At the PBE+U level, ordered ZnSe0.25S0.75 (P-43m) shows a cell volume per atom of 21 Å³ per atom.